Simulation summary

We ran GFN1-xTB (tight binding) on In4PAs3 (Pmm2) (+3.6% biaxial strain in the (001) plane, other dimensions held) and found that its strain-induced change in total energy is 24.28 meV per atom and its average of the two in-plane principal stresses (tension taken as positive) is 3.594 GPa. We ran GGA-PBE on NiPtCuAl (F-43m) and found that its average DOS within approximately ±0.2 eV of the Fermi level is 0.502 states/eV per atom and its average vF is 6.383 10⁵ m/s. When GaB4P5 (Cm) (+3.6% shear strain between [001] and [010]) is calculated with GGA-PBE, the ⟨dNN⟩ is 2.006 Å, the shortest bond length from B to its first coordination sphere is 1.961 Å and the largest B–ligand distance in the first coordination shell is 2.031 Å. When NiFe2 (Fm-3m) is calculated with vdW-DF-C09, the lowest ω_opt(Γ) (< 0 if imaginary) is 153.8 1/cm. When Mg2ZnO3 (P-3m1) (-0.8% uniaxial strain along [0001]) is calculated with GGA-PBEsol (remark: without LO-TO splitting), the highest phonon wavenumber at q = 0 (without LO–TO splitting) is 613 1/cm. When KZn2 (Fd-3m) is calculated with GGA-PBEsol, the formation energy per atom is 0.23 eV atom⁻¹. We ran DFT-LDA on Cd2SSe (R-3m) (remark: doubtful) and found that its average DOS within approximately ±0.2 eV of the Fermi level is 0.143 states/eV per atom. We ran GGA-PBEsol on AlB4N3As2 (Cm) (on the lattice of AlB4N3P2) and found that its ⟨dNN⟩ is 1.656 Å and its average distance from the As site to its 2 nearest neighbors is 1.965 Å.